r2SCAN+U run on ScIrMo2O8 [C2/m] finished: maximum on-site magnetic moment = 0.62 μ_B, magnetic polarization J = 0.00 T, energy change from FM to the most stable non-FM ordering = -6 meV per magnetic atom
r2SCAN+rVV10 run on GdSb17As6TeS35 [P1] (remark: the magnetic order is undecided) finished: maximum on-site magnetic moment = 6.97 μ_B, magnetic polarization J = 0.06 T, energy change from FM to the most stable non-FM ordering = 0.0 meV per magnetic atom
r²SCAN run on Fe5Ge [P-3m1, no. 164] finished: maximum on-site magnetic moment = 2.79 μ_B, magnetic polarization J = 2.09 T, magnitude of the spin polarization at the Fermi level = 47 %, energy change from FM to the most stable non-FM ordering = 66 meV per magnetic atom
r²SCAN run on HfVO4 [C2/m] (remark: the magnetic order is undecided) finished: maximum on-site magnetic moment = 0.79 μ_B, magnetic polarization J = 0.16 T, energy change from FM to the most stable non-FM ordering = 1 meV per magnetic atom
r²SCAN run on RuAs [Pm-3m, no. 221] (remark: the magnetic order is undecided) finished: maximum on-site magnetic moment = 0.32 μ_B, magnetic polarization J = 0.14 T, magnitude of the spin polarization at the Fermi level = 56 %, energy change from FM to the most stable non-FM ordering = 1 meV per magnetic atom
r²SCAN run on CePd3S4 [Pm-3n, no. 223] (remark: the magnetic order is undecided) finished: maximum on-site magnetic moment = 0.87 μ_B, magnetic polarization J = 0.00 T, magnitude of the spin polarization at the Fermi level = 0.00 %, energy change from FM to the most stable non-FM ordering = -2 meV per magnetic atom
r²SCAN run on TaCo3 [R-3m, no. 166] finished: maximum on-site magnetic moment = 0.99 μ_B, magnetic polarization J = 0.46 T, magnitude of the spin polarization at the Fermi level = 91 %, energy change from FM to the most stable non-FM ordering = 14 meV per magnetic atom
r2SCAN+rVV10 run on SnV2I6 [R3m] finished: maximum on-site magnetic moment = 2.69 μ_B, magnetic polarization J = 0.22 T, energy change from FM to the most stable non-FM ordering = 1 meV per magnetic atom